Calculations on WTa5Ti2 (#115) with EAM (force field) yield an atomic volume of 18.0 Å³/atom.

Calculations on Mn3Cu (#59) with MACE-MPA-0 (machine-learned potential) yield an atomic volume of 11.9 Å³/atom.

With r2SCAN meta-GGA, we obtain for YFeIn (#12) an atomic volume of 21.8 Å³/atom.

With HSE06 hybrid DFT, we obtain for Li2Ba2PBi (#187) an atomic volume of 29.2 Å³/atom.

With MACE-MPA-0 (machine-learned potential), we obtain for La6Sn3O2 (#139) (+1.6% biaxial strain parallel to (001)) an atomic volume of 29.9 Å³/atom.

Calculations on WPSe5 (#15) with GGA-PBEsol yield an atomic volume of 23.9 Å³/atom.

With r2SCAN meta-GGA, we obtain for MoWS6 (#99) an atomic volume of 30.1 Å³/atom.

With r2SCAN meta-GGA, we obtain for Hf2Cu2SnSiAs2 (#115) an atomic volume of 17.0 Å³/atom.